Crystal  Space group  Case  Method  Remark  Result  expt.
NbReSi  No. 157  neutral vacant silicon site (6-fold site), 27-atom supercell  optB88-vdW  -  N(E) within ~0.4 eV of EF 0.411 states/eV per atom  -
galena (PbS)  No. 225  indium-on-lead substitution, 12.5% In-doped  DFT (PBE)  -  lattice parameter a 5.973 Å; doped-site bond distance d_avg, averaged over the 6 nearest neighbours 2.928 Å; relative change in volume per atom -1.709 %  -
WCo2  No. 227  -  vdW-DF-cx  -  net magnetization 0.00 μB/atom  -
Ga3Te2Se  Cm  sheet, 1 layer  PBE+D3(BJ)  -  energy of cleavage 0.32 J m-2  -
Mg3CdZn2O6  No. 156  nickel-on-zinc substitution (site 1 of 2), 1 of 6 replaced  DFT-LDA  doubtful: the moment doesn't fit the electron count, so bands are partly filled on this k-mesh  M_tot per cell 2.125 μB; maximum atom-resolved spin moment 1.520 μB  -
GeO2  No. 96  neutral vacant germanium site, 24-site supercell, μ_O at the O-rich limit  PBEsol+D3  doubtful: it includes the strain energy of another functional's geometry  E_form 6.32 eV  -
Ta2AgAl5  No. 123  neutral vacant silver site, 32-atom supercell  DFT (PBE)  -  N(E) within ~0.4 eV of EF 0.573 states/eV per atom  -
MnFeP2Te6  No. 146  -  r2SCAN+rVV10  doubtful: it includes the strain energy of another functional's geometry  heat of formation 0.02 eV per atom  -
SnSi4C5  I-4  B substituting for C (next to 4 Si), 1 in 20  DFT (PBE)  doubtful  M_tot per cell 0.000 μB; maximum atom-resolved spin moment 0.000 μB  -
L12 Fe3Ni  No. 221  (111) slab, 6.0 Å slab  vdW-DF  -  net magnetization 2.17 μB/atom  -
ScZn12  No. 12  neutral vacant zinc site (14-fold site), 26-site supercell, μ_Zn at the Zn-rich limit  r2SCAN meta-GGA  doubtful: it includes the strain energy of another functional's geometry  E_form 0.83 eV  -
ordered Zr0.5Ti0.5N  No. 166  -  DFT (PBE)  doubtful: it includes the strain energy of another functional's geometry  heat of formation -1.88 eV per atom  -
Bi2Te2Se  R-3m  sheet, 2 layers  PBE+D3(BJ)  -  ionization energy 5.07 eV  -
ZrTa4C5  No. 166  -  PET-OMAD-S (machine-learned potential)  -  single-crystal elastic constant C44 209.7 GPa; Poisson's ratio (Hill) 0.261  ZrTa4C5 (Fm-3m): Poisson's ratio = 0.212 (298 K, about 89% dense)
ordered W0.5Mo0.5Se1.5Te0.5  No. 156  neutral vacant tellurium site, pure-element reservoirs, 24-atom supercell  DFT (PBE)  doubtful: it includes the strain energy of another functional's geometry  E_form 1.61 eV  -
ZrTi2N3  Immm  -  PET-OMat-S (machine-learned potential)  -  heat of formation -1.75 eV per atom  -